{"formula": "MnPt5", "sg": "#123", "xc": "r²SCAN", "average Mn Bader charge [e]": 0.98, "average Pt Bader charge [e]": -0.20}
{"formula": "SrMgSF2", "sg": "#99", "xc": "r²SCAN", "VB1–VB2 splitting [eV]": 0.00}